* (CH3)3CNH adsorbed on Mo(321): rev-vdW-DF2 closest N(ads)–Mo(surf) contact 2.15 angstrom, carbon–carbon bond length in the adsorbate 1.53 angstrom, adsorbate C–N bond length 1.50 angstrom